Calculated properties

We ran r2SCAN+rVV10 on N2H4 adsorbed on bare Ge(100), with buckled dimers (p(2×2)) (coverage 0.78 per nm², intact) and found that its min. d(N–Ge), adsorbate N to surface Ge is 2.09 angstrom, its largest change in N-N bond length on adsorption is 0.019 angstrom and its largest change in nitrogen-hydrogen bond length on adsorption is 0.009 angstrom.